DFT results

[MS1] K2NaLaF6 [I4/m]: volume = 18 A^3/atom
[r²SCAN] Ni3Si [Pm-3m], -1% biaxial strain in the (110) plane: electronic density of states near the Fermi level (within about 0.2 eV) = 0.538 states/eV per atom, mean Fermi speed = 1.590 10⁵ m/s, energy difference ΔE with respect to the unstrained lattice = 3.023 meV per atom, half-trace of the in-plane stress tensor (compression negative) = -4.729 GPa
[r²SCAN+D3(BJ)] rhombohedral CuGeO₃ [No. 161] (remark: doubtful: it includes the strain energy of another functional's geometry): ΔEf = -1.3 eV/atom
[HSE12s] epsilon-W₂C, -0.8% uniaxial strain along [0001]: electronic density of states near the Fermi level (within about 0.2 eV) = 0.467 states/eV per atom